{"compound": "monoclinic HfO2", "space_group": "P21/c", "system": "interstitial Ni, charge state -1, total spin 1/2, approximate point group C1", "method": "DD-PBE0 on HSE06 geometries", "remark": "this charge is never the stable one", "N↑ − N↓ summed over all Hf atoms [electrons]": 0.19, "N↑ − N↓ summed over all Ni atoms [electrons]": 0.63, "N↑ − N↓ summed over all O atoms [electrons]": 0.18}